Computed values

[DFT-r2SCAN] Hf3Cu2Zn9 in C2/m: density of electronic states g(E) within roughly 0.4 eV on either side of the Fermi level = 0.422 states/eV per atom
[mBEEF] In5P4As in C2/m, neutral O interstitial (O_i), 30 atoms per supercell, pure elements as reference (remark: doubtful: it includes the strain energy of another functional's geometry): energy of formation = -2.59 eV
[HISS] Cu2O3 (0 1 0) surface in Fdd2, 14.9 Å slab: computed bandgap energy = 1.98 eV
[DFT-PBEsol] Ta2CS2, Nb on the Ta site (Nb_Ta) in a sheet, sublattice concentration 1/14: work function φ = 5.39 eV
[DFT (LDA)] Sc2GaSn3, (001) film, about 8 Å thick (on the ordered crystal's own axes), with Zn for the outermost Sn (remark: doubtful): density of electronic states g(E) within roughly 0.2 eV on either side of the Fermi level = 0.944 states/eV per atom
[DFT-PBEsol] NaRuPb2O6 (0 0 1) surface in P21/c, 12.1 Å slab: work function φ = 4.43 eV
[DFT (LDA)] Zn2SiO4 in I-42d, C on the Si site (C_Si), sublattice concentration 1/8 (remark: doubtful: it includes the strain energy of another functional's geometry): substitution energy = 5.35 eV
[DFT-PBEsol] Pb3Hg3SeTe5 in Cm: volume = 34.5 Å³/atom